Computed values

| compound | space group | case | theory | remark | result |
|---|---|---|---|---|---|
| Rh (rhodium) | #225 | F-O complex (off-center substitutional F at the Rh site, interstitial O), 3.93 Å pair in a 108-site cell, first shells of 1 Rh for F and 4 Rh for O, 1 host atom common to both | RPBE on rescaled r²SCAN geometries | not checked against measurements; may include binding to the vacancy beside F; the interaction reaches far, so further shells and periodic images may matter | Eb (positive if bound) 0.324 eV |
| InGaZnO4 in the amorphous state | - | Zn atom (with a share of the trapped electrons; neighbours O at 1.94, 1.99 and 1.99 Å; nearest metal In at 2.58 Å; 2.2 Å from the defect) at an O vacancy with one H 2.7 Å away (charge -1; as H on metal; the missing O was bonded to 1 In and 3 Zn; the metals nearest to the vacant site are In at 1.4 Å, Zn at 2.2 Å, Zn at 2.4 Å, Zn at 3.0 Å and In at 3.2 Å) | r2SCAN | such values missed their lab check; a learned potential made the glass; metals trap two of the electrons, and in HSE06 such forms are almost never as stable as charge +1; includes a lasting rearrangement of the glass | ⁶⁷Zn quadrupolar coupling constant C_Q 10.9 MHz; quadrupolar asymmetry 0.45 |
| monoclinic zirconia | #14 | Ni atom occupying a Zr lattice site, M_tot = 2 μ_B at q = -2, M_tot = 1 μ_B at q = -3 | HISS | such values missed their lab check | reorganisation energy λ for q = -2, starting at the q = -3 equilibrium geometry 1.53 eV |
| GaN (gallium nitride) | - | As–H complex (As_N–H_i), charge 0, spin 1/2, about Cs symmetry, nucleus: N with 4 Ga at 1.93 to 1.97 Å, 1.97 Å from the atom with the most spin | HSE06 | this charge is never the stable one | nitrogen-14 hyperfine interaction tensor eigenvalue closest to zero 29.0 MHz; intermediate-magnitude principal value of the ¹⁴N hyperfine tensor 29.3 MHz; largest-magnitude principal component of the nitrogen-14 hyperfine interaction 37.6 MHz; core-polarization correction to the ¹⁴N Fermi-contact hyperfine coupling -2.23 MHz |
| monoclinic hafnium oxide | - | Sr–Cu complex (Sr_Hf–Cu_i), charge +2, spin 1/2, about C1 symmetry, nucleus: Hf with 7 O at 2.03 to 2.26 Å, 3.12 Å from the atom with the most spin | DD-PBE0 on HSE06 geometries | the isotropic part lacks core polarization | isotropic component of the ¹⁷⁷Hf hyperfine tensor -6.39 MHz; dipolar ¹⁷⁷Hf hyperfine coupling constant T (A∥ = a_iso + 2T) -0.30 MHz |
| O vacancy with 2 La in place of 2 Hf beside it near the interface of orthorhombic HfO2(100) on amorphous SiO2 | - | offset 0.7 Å from interface no. 1 toward the interior of the orthorhombic HfO2 | TASK | one site in one model; shallow levels aren't counted; includes a wider rearrangement of the stack | stable charge state (EF at VBM of orthorhombic HfO2) 0.00 e; stable charge q for EF at the CBM of orthorhombic HfO2 -2 e |
| Ir(111), with a quarter layer of O in fcc hollows (2×2) | - | surface Ir atom (bonded to H and 9 Ir; 1.2 Å below the adsorbate-free surface's top heavy atom) beside reacted SiH3(NEt2) (split into C4H11NSi (on Ir and O), OH (with O from the slab, with no bond to the surface) and H (on Ir)), coverage 0.98 per nm² | PBEsol ΔSCF on r²SCAN+rVV10 geometries | its lab check passed, but had no case like this; other products may be lower | EB(Ir 4f7/2) (EF = 0, calibrated to one experimental line) 60.44 eV; ΔEB(Ir 4f7/2) relative to the substrate line -0.37 eV |
| gaseous Ti(OMe)4 | - | name: tetramethoxotitanium | CCSD(T)//ωB97X-D3(BJ) | not checked against measurements | ionization energy without geometry relaxation 9.82 eV; adiabatic ionization potential 8.92 eV; EA_ad 0.23 eV |